Computed values

ThBi3Te (P4/nmm) / vdW-DF-cx / average volume per atom: 31.8 Å3/atom